DFT results

Formula, Case, Method, Remark, Result
CH2CO(ads) → CH2(ads) + CO(ads) on Mo(110), -, harmonic transition-state theory on optB88-vdW//rev-vdW-DF2, the same calculation in rev-vdW-DF2 missed its lab check on barriers, "log10 k_fwd (s⁻¹) at 200 °C 5.5; log10 k_fwd (s⁻¹) at 300 °C 6.8; log10 k_fwd (s⁻¹) at 400 °C 7.8; log₁₀(k_−1/s⁻¹), reverse step, per site with θ = 1 for each reacting adsorbate, T = 300 °C 4.4; base-10 logarithm of the reactive sticking coefficient at 300 °C 0.0"
reaction Ru(dmpd)2* + O* → Ru(dmpd)* + CH3C(CH2)CHC(CH3)CH2O* on Ru(0001), "dmpd: 2,4-dimethylpentadienyl", harmonic transition-state theory on RPBE//rev-vdW-DF2, "only an estimate, as no saddle converged", "log10 of the forward rate coefficient in s⁻¹ per surface site at 200 °C, for unit coverages of the reactants -4.7; log10 of the forward rate coefficient in s⁻¹ per surface site at 300 °C, for unit coverages of the reactants -1.4; log10 of the forward rate coefficient in s⁻¹ per surface site at 400 °C, for unit coverages of the reactants 1.0; log₁₀(k_−1/s⁻¹), reverse step, per site with θ = 1 for each reacting adsorbate, T = 300 °C -9.6"